{"formula": "gas-phase reaction [CdBr2]2 → 2 CdBr2", "xc": "PBE0-D3(BJ)", "remark": "not checked against measurements", "heat of dissociation at 298 K [kJ mol⁻¹]": 87.0, "reaction entropy ΔSr (298 K, 1 bar) [J/(mol K)]": 131}
{"formula": "amorphous Si3N4 with 4.3 NH2 and 4.3 NH per nm²", "case": "reaction NH2* + APTES → C9H22NO3Si* + NH3 (APTES = (3-aminopropyl)triethoxysilane), 1.16 nm² cell, gas at 10 Pa", "xc": "transition-state theory on optB88-vdW//r²SCAN+rVV10", "remark": "r2SCAN+rVV10 missed its lab check on sticking probabilities; crowded by its periodic images; its edge-sharing tetrahedra may be unusually reactive; one patch of a glass that a learned potential made; the slab has a lower form; with estimated vibrations", "log10 of the forward rate constant from the adsorbed state (s⁻¹) at 250 °C": -1.3}